Relaxed structures from a DFT study of the aqueous cleavage of the Si-O bond of SiF3-OSi(OH)3 (a cluster model of SiO2) by H2SO4; 3 further explicit waters, its parts already together

They can include metastable forms and fragments. Learned potentials proposed many of the starting structures.

An intermediate (3 F, 11 H, 11 O, 1 S and 2 Si atoms, singlet), relaxed in B3LYP-D4 in a continuum of water:
28
pbc="F F F"
O 2.826 -2.207 1.029
Si 1.788 -1.089 0.485
O 1.343 -1.368 -1.024
O 2.448 0.393 0.743
O 0.462 -1.113 1.532
Si -1.347 -0.301 1.517
F -1.792 -1.598 2.447
F -2.839 0.396 1.444
F -0.841 0.585 2.816
O 0.149 2.678 -0.962
S -0.277 2.33 0.373
O 0.943 2.442 1.344
O -1.322 3.119 0.952
O -0.608 0.841 0.341
O -2.117 -0.444 -2.223
O 0.385 0.485 -2.657
O -1.641 -1.309 0.054
H 2.728 -3.14 0.782
H 0.999 -0.66 -1.641
H 3.259 0.646 0.271
H -2.747 0.294 -2.215
H 1.623 1.72 1.149
H 0.614 -1.563 2.383
H -1.253 -0.06 -2.519
H 0.82 0.617 -3.514
H 0.396 1.352 -2.198
H -1.87 -0.91 -0.903
H -2.127 -2.138 0.194

An intermediate (3 F, 11 H, 11 O, 1 S and 2 Si atoms, singlet), relaxed in B3LYP-D4 in a continuum of water:
28
pbc="F F F"
O -1.37 1.186 1.45
Si -1.914 -0.32 1.076
O -0.679 -1.357 1.369
O -3.205 -0.572 2.032
O -2.322 -0.501 -0.475
Si -1.948 -0.31 -2.052
F -1.08 -1.425 -2.843
F -2.24 1.108 -2.776
F -3.377 -0.954 -2.596
O 0.812 1.075 -3.57
S 0.983 0.768 -2.178
O 1.827 -0.538 -2.119
O -0.309 0.437 -1.473
O 1.653 1.791 -1.384
O 2.579 0.21 2.141
O 1.781 -1.572 0.205
O 1.111 2.013 1.195
H -1.998 1.922 1.526
H -0.434 -1.532 2.292
H -3.802 -1.315 1.856
H 2.465 -0.508 1.472
H 3.518 0.452 2.118
H 1.829 -0.971 -1.175
H 2.079 -2.496 0.206
H 0.851 -1.578 0.545
H 1.736 1.285 1.629
H 1.298 1.986 0.21
H 0.156 1.716 1.318
